With hybrid DFT (HSE06), we obtain for a two-dimensional crystal of W2ReMoS6Se2 a D(E) averaged from about 0.4 eV below to about 0.4 eV above EF of 0.185 states/eV per atom.
Calculations on antiperovskite Co3CuN with DFT (PBEsol) yield a D(E) averaged from about 0.4 eV below to about 0.4 eV above EF of 1.091 states/eV per atom, a spin polarisation of the electronic states near the Fermi level of -52.92 % and a maximum local spin moment of 1.254 μ_B.